First-principles data

When the bond-breaking step that turns adsorbed Hf(NH3)F3 into adsorbed Hf(NH3)F2 plus fluorine adatom on Hf/N-terminated HfN(100) is calculated with rev-vdW-DF2, the length of the breaking Hf-F bond in the transition state is 3.42 Å, the imaginary frequency of the transition state (magnitude, rigid slab) is 51 cm-1, the net QTAIM charge on the adsorbate in the transition state is -0.90 e and the ZPVE correction to the forward barrier height is 0.03 eV.